At the rev-vdW-DF2//r2SCAN+rVV10 level, the reaction HfCp2Me2 → Hf(C5H5)2Me* + Me* (HfCp2Me2 = bis(cyclopentadienyl)dimethylhafnium) on bare Ru(0001) (1.01 nm² cell) (remark: not checked against measurements) shows a ΔE_rxn (separated reactants → adsorbed products) of -2.76 eV.
At the rev-vdW-DF2 level, CH2C(C)O* dissociation to CHC(C)O* + H* at the (110) surface of molybdenum (remark: not checked against measurements) shows a reaction energy with each species adsorbed separately of 0.09 eV.